r²SCAN predicts that As substituting for Si at the Σ7 (321)[-111] symmetric tilt grain boundary in diamond-cubic Si (charge 0, one solute atom per 1.66 nm²) (remark: not checked against measurements; a carrier is delocalized, so it depends on the cell's size) has a segregation energy from a substitutional site in bulk Si (negative if bound) (most stable site) of -0.46 eV.

r2SCAN with HSE06 band edges predicts that La on Be's site in wurtzite BeO [P63mc] (remark: a further charge may be stable; this method missed its lab check) has a lowest stable charge of 0.00 e.

CCSD(T)//PBE0-D3(BJ) gives the gas-phase reaction [BFCl2]2 → 2 BFCl2 (remark: not checked against measurements; the dimer is a loose pair) a dissociation enthalpy at 298 K of 5.7 kJ/mol.

harmonic transition-state theory on r2SCAN+rVV10//rev-vdW-DF2 gives the Ti(HF)NF$_{2}$* fragmentation step giving TiNF$_{2}$* + HF* on a TiN(100) slab with an N/Ti mixed termination (remark: the same calculation in rev-vdW-DF2 missed its lab check on barriers; a bond is so stretched that an adsorbate may be little more than its pieces; freeing the products takes more than this barrier; a reactant or product has no intact minimum) a log10 of the forward rate constant in s⁻¹ (200 °C) of 10.2, a log10 of the forward rate constant in s⁻¹ (300 °C) of 10.7 and a log10 of the forward rate constant in s⁻¹ (400 °C) of 11.1.

r2SCAN+rVV10 predicts that polar orthorhombic (Pca21) ZrO2 with Ce on 25% of the cation sites (stress-free, one quasi-random Zr24Ce8O64 cell, single domain, axis 1 the long one and 3 along the polarization as counted from fluorite) (remark: the polar phase is strongly distorted; functionals disagree widely) has a clamped-ion piezoelectric constant e33 of 0.56 C/m² and an internal-strain part of the piezoelectric constant e33 of -1.50 C/m².

optB88-vdW//rev-vdW-DF2 gives the reaction SiHCl3* → SiCl3* + H* on Si-terminated tetragonal WSi2(112) (remark: the same calculation in rev-vdW-DF2 missed its lab check) an activation barrier from the adsorbed reactant of 0.51 eV and an energy of the transition state relative to the gas-phase reactant of 0.01 eV.

HSE06 predicts that the complex formed by a Si-site vacancy and F at an interstitial site in zinc-blende Si$_{0.5}$Ge$_{0.5}$ (chemically ordered alloy, total spin moment of 0 μ_B in the +1 charge state and 1 μ_B in the 0 charge state) (remark: the same atoms are lower as another defect) has a mass-weighted displacement ΔQ between the charge states (+1/0) of 3.67 amu^½ Å and a largest displacement of an atom between the charge states (+1/0) of 0.44 Å.

ωB97M-V//ωB97X-D3(BJ) gives Br loss from IrCl2Br2⁺ to give IrCl2Br⁺ in the gas phase (remark: not checked against measurements; a ground state's spin is unsure) a dissociation energy at 0 K of 2.01 eV.

LAK on r2SCAN geometries predicts that an O atom (neighbours Zn at 2.03 Å (which has 4 O), In at 2.12 Å (5 O), Zn at 2.15 Å (5 O), In at 2.16 Å (6 O); 4.91 Å from the defect) at an O vacancy (charge +1; the missing O was bonded to 1 Ga and 2 Zn; nearest metals Ga at 1.8 Å, Zn at 1.9 Å, Zn at 2.2 Å, Zn at 3.2 Å and Zn at 3.5 Å) in low-density amorphous InGaZnO$_{4}$ (5.53 g/cm³) (remark: a learned potential made the glass; this form is never the stable one in HSE06) has a net s spin on the atom (in its PAW sphere) of 0.008 electrons and a net p spin on the atom (in its PAW sphere) of 0.083 electrons.

LAK on r2SCAN geometries gives an O atom (bonded to 1 Ga and 3 Zn; 3.21 Å from the defect) at interstitial H (charge -1; as a hydroxyl; nearest metals Zn at 2.3 Å, Zn at 2.4 Å, Ga at 2.5 Å, Zn at 2.5 Å and Zn at 2.6 Å) in amorphous gallium-zinc oxide (1:5 Ga:Zn) (remark: such values missed their lab check; a learned potential made the glass; it may ionize in a larger cell; metals trap two of the electrons, and in HSE06 such forms are almost never as stable as charge +1; includes a lasting rearrangement of the glass) a quadrupole coupling C_Q of ¹⁷O of 1.29 MHz.

CCSD(T)//ωB97X-D3(BJ) gives the gas-phase ion-pair formation e⁻ + SiHFI2 → SiHI2⁺ + F⁻ + e⁻ (remark: not checked against measurements) a thermochemical threshold energy at 0 K of 10.33 eV.

ωB97M-V//r2SCAN+rVV10 gives the reaction ZrCl* + 3 F* → Zr vacancy + ZrF3Cl(g) at a top Zr atom (originally bonded to 6 F) on β-ZrF$_{4}$ (100) surface (1.54 nm² surface cell) (remark: not checked against measurements) a desorption energy of the etch product of 3.43 eV.

PBEsol gives rock salt AlN with Nd on 8.33% of the cation sites (stress-free, one quasi-random Al44Nd4N48 cell) (remark: not checked against measurements) a lattice constant a of 4.188 Å.

optB88-vdW//rev-vdW-DF2 gives the conversion of adsorbed H$_{2}$O and adsorbed chlorine into adsorbed HCl and adsorbed OH on Al/Rh-terminated RhAl(110) (remark: the same calculation in rev-vdW-DF2 missed its lab check) an activation barrier from the separately adsorbed reactants of 0.98 eV.

HSE06 predicts that isolated Hf adatom on an unsupported 1T-HfSe$_{2}$ monolayer (remark: a further charge may be stable) has a highest stable charge of 2 e and a lowest stable charge of -1 e.

r2SCAN ΔSCF on r2SCAN+rVV10 geometries predicts that a C atom (in C8H10O2Ru; bonded to 2 H, C and Ru; one of 2 alike) of the adsorbed product of the step Ru(dmbd)(CO)3 → Ru(dmbd)(CO)2* + CO* (dmbd = 2,3-dimethylbutadiene) on bare Ru(0001) (coverage 0.99 per nm²) (remark: its lab check passed, but had no case like this; the product may have lower forms; a charge-transfer final state, so the main line may lie higher) has a core-level C 1s binding energy (from the Fermi level, calibrated to one measured line) of 283.60 eV.

optB88-vdW//rev-vdW-DF2 gives CH$_{3}$C on Mo(111) (remark: the same calculation in rev-vdW-DF2 missed its lab check) a formation energy (against CH4(g) and H2(g)) of 1.18 eV.

r2SCAN+rVV10 on rev-vdW-DF2 geometries gives an ordered monolayer of the phosphonic acid C10H6F17O3P (R-PO(OH)2 → RPO3* + H2, R = 1H,1H,2H,2H-perfluorodecyl) on bare (111)-oriented copper surface (remark: this kind of calculation missed its lab check) a packing density with the lowest energy per molecule (out of 2.6, 3.04 and 3.64) of 3.64 molecules/nm².

r2SCAN+rVV10 predicts that one CH4 molecule in a-SiO$_{2}$ (normal density, bond-switching model) (lowest-energy site in one cell, centered 2.83 Å from the nearest atom of the pristine glass, shortest contact H–O 2.39 Å) (remark: not checked against measurements; the glass is a bond-switching model) has a solution energy (from the free gas, negative if bound) of -0.21 eV and a zero-point correction to the solution energy of 0.07 eV.

harmonic transition-state theory on r2SCAN+rVV10//rev-vdW-DF2 predicts that the elementary step TiCl4* + AlCl3* → AlCl4* + TiCl3* on Al-terminated Al3Ti(110) (remark: the same calculation in rev-vdW-DF2 missed its lab check on barriers; the program warned about an electronic state; close to its periodic image, so may depend on the cell's size; only an estimate, as no saddle converged) has a log10 of the forward rate constant in s⁻¹ (200 °C, per site at unit coverages) of 0.4, a log10 of the forward rate constant in s⁻¹ (300 °C, per site at unit coverages) of 2.7 and a log10 of the forward rate constant in s⁻¹ (400 °C, per site at unit coverages) of 4.2.

r2SCAN-D4//PBE0-D3(BJ) predicts that the gas-phase reaction Ta(CF3)Cl4 → TaCl4 + CF3 has a bond dissociation enthalpy at 298 K of 196.7 kJ/mol.

ωB97M-V without VV10//ωB97X-D3(BJ) gives gaseous Te(NMe2) (name: (dimethylamido)tellurium) a dipole moment of 1.99 D.

r2SCAN with semicore states gives a Zn atom (bonded to 4 O at 1.93 to 2.05 Å) in In-Ga-Zn oxide (amorphous, 1:1:4 metal atomic ratio) (quenched sample no. 2, free of defects) (remark: such values missed their lab check; a learned potential made the glass) a quadrupole coupling C_Q of ⁶⁷Zn of -18.3 MHz.

r2SCAN+rVV10 gives single K atom on freestanding 1H-MoTe$_{2}$ monolayer with one Te vacancy in the top Te layer (remark: this method missed its lab check) a binding energy (at its deepest site, against the free atom, positive if bound) of 2.67 eV, an energy relative to the free atom (at the transition state for passing through) of 2.91 eV, an energy relative to bulk K (at its deepest site) of -1.74 eV, an energy relative to bulk K (at the transition state for passing through) of 3.83 eV, an energy relative to an adatom on the pristine sheet (at its deepest site) of -1.15 eV and an energy relative to an adatom on the pristine sheet (at the transition state for passing through) of 4.43 eV.